Simulation summary

crystal	case	method	remark	nitrogen–hydrogen bond length [Å]	minimum bond distance r_min(N–Si) [Å]	maximum N–Si bond length [Å]	shortest H···N distance as hydrogen-bond donor [Å]
Si₃N₄(0001) (β phase, NH₂: 6.0 nm⁻², NH: 6.0 nm⁻²)	surface N atom (bonded to 2 H and 2 Si; donating 2 H bonds to N; 1.4 Å below the adsorbate-free surface's top heavy atom) beside the adsorbed product of the step N-MoCl4* + N2H4 → N-MoCl3(NHNH2)* + HCl (earlier: MoCl5 binds at N-H and loses Cl as HCl), coverage 0.67 × 10¹⁴ cm⁻²	r2SCAN+rVV10	the product may have lower forms	1.05	1.80	1.82	1.75